Q: What does PET-OMat-S (machine-learned potential) give for MnFeGa2 (space group Fm-3m)?
A: The min. optical phonon freq. at Γ (imag. as negative) is 162.0 1/cm.

Q: What does DFT (PBEsol) give for MgLaY (space group I4mm) (+2.25% shear strain between [110] and [001])?
A: The min. optical phonon freq. at Γ (imag. as negative) is 60.52 1/cm.

Task: estimate the HSE06+D3 result for SiSSe (space group C2/m) (-4.5% biaxial strain in the (001) plane, other dimensions held).
Answer: min. optical phonon freq. at Γ (imag. as negative) 56.62 1/cm

Task: estimate the r2SCAN meta-GGA result for ordered BaZr<sub>0.5</sub>Ti<sub>0.5</sub>N<sub>2</sub> (space group P4mm) (-1.2% biaxial strain in the (001) plane).
Answer: min. optical phonon freq. at Γ (imag. as negative) 79.01 1/cm

Q: What does DFT (PBEsol) give for SrSe3 (space group P-421m)?
A: The min. optical phonon freq. at Γ (imag. as negative) is 54.15 1/cm.

Task: estimate the DFT (PBEsol) result for Sr<sub>2</sub>AuSb (space group Amm2).
Answer: min. optical phonon freq. at Γ (imag. as negative) 54.89 1/cm

Task: estimate the r2SCAN meta-GGA result for Sr<sub>6</sub>Cu<sub>2</sub>AuBi<sub>3</sub> (space group Immm).
Answer: min. optical phonon freq. at Γ (imag. as negative) 33.62 1/cm

Task: estimate the DFT (PBEsol) result for ZnAl<sub>2</sub>SeTe<sub>3</sub> (space group P1).
Answer: min. optical phonon freq. at Γ (imag. as negative) 62.13 1/cm, mean high-frequency relative permittivity 8.233 and polarization-averaged long-wavelength refractive index 2.869

Task: estimate the DFT (PBEsol) result for ZnTe (space group P6422).
Answer: min. optical phonon freq. at Γ (imag. as negative) 53.25 1/cm

Q: What does HSE06+D3(BJ) give for VS<sub>2</sub> (vanadium disulfide) (space group R3m) (-1.2% uniaxial strain along [1-100])?
A: The min. optical phonon freq. at Γ (imag. as negative) is 240.3 1/cm.

Task: estimate the PET-OMat-S (machine-learned potential) result for NiAlPSe (space group R3m).
Answer: min. optical phonon freq. at Γ (imag. as negative) 74.69 1/cm

Q: What does DFT (PBEsol) give for Re3Si4 (space group I4/mmm) (at 4 GPa)?
A: The min. optical phonon freq. at Γ (imag. as negative) is 74.07 1/cm.

Task: estimate the DFT (PBEsol) result for rhombohedral antimony (-3% biaxial strain in the (10-10) plane).
Answer: min. optical phonon freq. at Γ (imag. as negative) 38.76 1/cm

Q: What does EAM (force field) give for WPt5 (space group P-62m)?
A: The min. optical phonon freq. at Γ (imag. as negative) is 51.71 1/cm.

Q: What does PET-OMat-S (machine-learned potential) give for TaNi6In (space group P-6m2)?
A: The min. optical phonon freq. at Γ (imag. as negative) is 89.76 1/cm.

Q: What does DFT (PBEsol) give for CaY<sub>4</sub>Se<sub>7</sub> (space group Cm)?
A: The min. optical phonon freq. at Γ (imag. as negative) is 43.22 1/cm.